Calculated properties

Calculations on bond scission in a free W(CO)(NH$_3$) molecule to form W(NH$_3$) and CO with CCSD(T)//ωB97X-D3(BJ) (remark: not checked against measurements) yield a bond strength (BDE, 0 K) of 1.38 eV.
With ωB97M-V//ωB97X-D3(BJ), we obtain for the gas-phase dissociation TiF(NH2) → TiF + NH2 (remark: not checked against measurements) a bond strength (BDE, 0 K) of 4.00 eV.
With ωB97M-V//ωB97X-D3(BJ), we obtain for the gas-phase dissociation AuCl(CNMe) → Au(CNMe) + Cl (CNMe: methyl isocyanide) (remark: not checked against measurements) a bond strength (BDE, 0 K) of 4.80 eV.
Calculations on gas-phase TaH$_2$ fragmenting into TaH and atomic hydrogen with B2GP-PLYP-D3(BJ)//ωB97X-D3(BJ) (remark: not checked against measurements; a ground state's spin is unsure) yield a bond strength (BDE, 0 K) of 2.70 eV.
With r2SCAN-D4//ωB97X-D3(BJ), we obtain for the gas-phase dissociation Rh(thd)(CO) → Rh(CO) + thd (thd: 2,2,6,6-tetramethyl-3,5-heptanedionato) (remark: not checked against measurements) a bond strength (BDE, 0 K) of 3.78 eV.
With PBE0-D3(BJ)//ωB97X-D3(BJ), we obtain for the gas-phase dissociation VO2(OH) → VO(OH) + O (remark: not checked against measurements) a bond strength (BDE, 0 K) of 5.35 eV.
With PBE0-D3(BJ)//ωB97X-D3(BJ), we obtain for the gas-phase dissociation pyrimidine → C4H3N2 (SMILES [c]1cncnc1) + H (remark: not checked against measurements) a bond strength (BDE, 0 K) of 4.73 eV.
Calculations on the gas-phase dissociation MoO(NH2)2 → MoO(NH2) + NH2 with B2GP-PLYP-D3(BJ)//ωB97X-D3(BJ) (remark: not checked against measurements; a ground state's spin is unsure) yield a bond strength (BDE, 0 K) of 3.73 eV.